Simulation summary

| Formula | Space group | Case | Method | Result |
|---|---|---|---|---|
| MnFeNiGa | F-43m | at 2.5 GPa | PBEsol | lowest optical phonon at the zone centre (negative if imaginary) 218.0 cm⁻¹ |
| B₂PSb | R3m | uniaxial [112̄0] strain of +2% | optB88-vdW | volume 15.3 Å³/atom |